Simulation summary

Within r2SCAN, P substituting for Si in diamond cubic Si [Fd-3m] (3.12% P) is found to have a cell length a of 5.429 Å, a mean distance between the dopant and its 4 nearest neighbours of 2.338 Å and a volume change per atom of -0.856 %.